Computed values

- trigonal TaNbCN (P3m1): DFT-PBEsol enthalpy of formation -0.84 eV per atom
- NiAg3 (Pm-3m): DFT-PBE mean carrier speed at the Fermi energy 4.767 10⁵ m/s
- trigonal Mg2SnS3 (P-3m1), (10-10) surface, 13.1 Å film: DFT-r2SCAN conduction band minimum below the vacuum level 2.94 eV
- trigonal AlGa3N2P2 (P3m1): WC (remark: doubtful: it includes the strain energy of another functional's geometry) energy of mixing ΔE_mix (reference states: Al2NP and Ga2NP, both in space group P3m1) 19.82 meV per atom